Computed values

compound; case; functional; remark; estimated asymptotic outward kinetic energy of SiBr for an initial recoil energy of 20.13 eV [eV]
hydrogen-terminated silicon (100)-(2×1) with singly capped dimer atoms and 0.8 × 10¹⁴ cm⁻² of bromine in place of hydrogen; recoil ejection of SiBr from the surface, SiBr recoiling as a unit along the outward normal, bound to the surface by 3 Si–Si bonds, its Si initially 2.08 Å below the uppermost atom, 1.18 nm² supercell at 0 K; r²SCAN molecular dynamics; "not checked against measurements; it's so stretched that it may come apart"; 9.16